Calculated properties

formula & system & functional & remark & shortest O-Zr bond length between adsorbate and surface [Å] & shortest hydrogen bond donated by the adsorbate's O-H group, H···F distance [Å] & largest C-O bond length change upon adsorption [Å] & largest O-H bond length change upon adsorption [Å] & largest C-C bond length change upon adsorption [Å] \\
\hline
acetic acid adsorbed on fluorinated monoclinic ZrO2(-111), with 18.0 F per nm² & undissociated, 0.75 molecules/nm² & r2SCAN+rVV10 & the surface is metastable, as it has a lower form; a bond of the surface opens & 2.20 & 1.62 & -0.057 & 0.025 & -0.014 \\